DFT results

When a C atom (in CH3; bonded to 3 H, and to 3 Mo of the surface) of the adsorbed product of the step InMe3 → InMe2* + Me* on Mo(110) with one threefold-site O atom per two top-layer Mo atoms (2×1 periodicity) (surface coverage 0.89 nm⁻²) is calculated with r2SCAN+rVV10 (remark: the product may have lower forms), the shortest bond length C-H is 1.10 Å, the longest bond length C-H is 1.11 Å, the shortest bond length C-Mo (to the surface) is 2.28 Å, the longest bond length C-Mo (to the surface) is 2.65 Å and the height above the adsorbate-free surface's top heavy atom is 0.7 Å. We ran r2SCAN+rVV10 on a C atom (in C2H6N; bonded to 3 H and N; one of 2 alike) of the adsorbed product of the step Ta(NMe2)5 → Ta(NMe2)4* + NMe2* on clean (110) surface of tungsten (surface coverage 0.88 nm⁻²) (remark: the product may have lower forms) and found that its shortest bond length C-H is 1.09 Å, its longest bond length C-H is 1.10 Å, its bond length C-N is 1.46 Å and its height above the adsorbate-free surface's top heavy atom is 2.8 Å. We ran r2SCAN+rVV10 on a C atom (bonded to 3 H and Si; one of 3 alike) of intact adsorbed SiMe3(OMe) on bare C54-TiSi2(001) (coverage 0.64 per nm²) (remark: the thin slab distorts; the surface is metastable, as it has a lower form; at best metastable, as a reacted form is lower; a bond of the surface opens) and found that its shortest bond length C-H is 1.09 Å, its longest bond length C-H is 1.10 Å, its bond length C-Si is 1.86 Å and its height above the adsorbate-free surface's top heavy atom is 3.2 Å. When a C atom (bonded to 3 H and N; C-N 1.44 Å; one of 7 alike) of intact adsorbed Sn(NMe2)4 on bare monoclinic HfO2(-111) (coverage 0.76 per nm²) is calculated with r2SCAN+rVV10, the shortest bond length C-H is 1.09 Å, the longest bond length C-H is 1.11 Å and the height above the adsorbate-free surface's top heavy atom is 2.1 Å. We ran r2SCAN+rVV10 on a C atom (bonded to 2 H, N and C; one of 4 alike) of intact adsorbed Hf(NEtMe)4 on bare Cu(111) (coverage 0.67 per nm²) and found that its shortest bond length C-H is 1.10 Å, its longest bond length C-H is 1.11 Å, its bond length C-N is 1.45 Å, its bond length C-C is 1.51 Å and its height above the adsorbate-free surface's top heavy atom is 3.3 Å.